First-principles data

Calculations on NbCu7 intermetallic in Fm-3m (under biaxial strain of +1.6% in the (001) plane, other dimensions fixed) with r²SCAN yield a spin polarisation near the Fermi level of 35.46 %.
With r²SCAN, we obtain for sodium rhenium fluoride (NaReF6) in R-3m a spin polarisation near the Fermi level of 100 % and a maximum atom-resolved spin moment of 1.697 Bohr magnetons.
With v2-sregTM, we obtain for cobalt gallium selenide (Co2Ga2Se5) in P-3m1 (at 1.5 GPa) a spin polarisation near the Fermi level of 99.19 % and a maximum atom-resolved spin moment of 1.122 Bohr magnetons.
Calculations on half-Heusler BiNiTb with PBEsol yield a spin polarisation near the Fermi level of -98.47 %.
Calculations on sodium rhodium fluoride (NaRhF6) in R-3 with AM05 yield a spin polarisation near the Fermi level of -99.91 % and a maximum atom-resolved spin moment of 1.116 Bohr magnetons.
Calculations on CePdIn2 intermetallic in Cmcm with optPBE-vdW yield a spin polarisation near the Fermi level of 66.39 % and a maximum atom-resolved spin moment of 0.721 Bohr magnetons.
Calculations on calcium vanadium sulfide (CaV2S4) in Pnma with MS-PBEl yield a spin polarisation near the Fermi level of 99.90 % and a maximum atom-resolved spin moment of 1.932 Bohr magnetons.
With vdW-DF-C09, we obtain for CrFe2S4 in Cm (remark: doubtful: the result may owe much to the strain of another method's geometry) a spin polarisation near the Fermi level of -50.27 % and a maximum atom-resolved spin moment of 2.653 Bohr magnetons.